HSE gives Sn_Si in zircon-type ZrSiO4 (remark: this charge state isn't settled) a nearest-neighbor Sn-O distance (charge state +4) of 1.90 Å, a Sn off-site displacement, q = +4 of 1.76 Å, a nearest-neighbor Sn-O distance (charge state +3) of 1.88 Å, a Sn off-site displacement, q = +3 of 1.46 Å, a nearest-neighbor Sn-O distance (charge state 0) of 1.87 Å and a Sn off-site displacement, q = 0 of 0.00 Å.

r²SCAN predicts that Sn_Ti in rhombohedral barium titanium oxide (R3m, No. 160) (remark: this charge state isn't settled) has a nearest-neighbor Sn-O distance (charge state +1) of 2.06 Å and a Sn off-site displacement, q = +1 of 0.11 Å.